First-principles data

Q: What does r²SCAN give for Li4Al20O31 (R3)?
A: The net magnetic moment is 0.00 μB/atom.